* low-cristobalite SiO2(101) (single-silanol coverage: 4.9 nm⁻²), band of the O-H stretch of OH bonded to Hf (the highest in wavenumber of 3 such; one mode per cell) at the reacting site before the step Hf-O-H* + InMe3 → Hf-O-InMe2* + CH4 (earlier: HfCl4 binds at O-H and loses Cl as HCl, then H2O replaces the grafted group's Cl with OH, releasing HCl (three times)), simulation cell of 1.6 nm²: rev-vdW-DF2 (remark: not checked against measurements) infrared intensity (per cell, field normal to the surface) 99 km/mol